DFT results

orthorhombic Li₃Zn₅Ag₆ in #38
functional: WC
remark: doubtful: it includes the strain energy of another functional's geometry
energy of mixing from Li4Ag3 and Zn4Ag3 in the I4/mmm structure: -48.58 meV/atom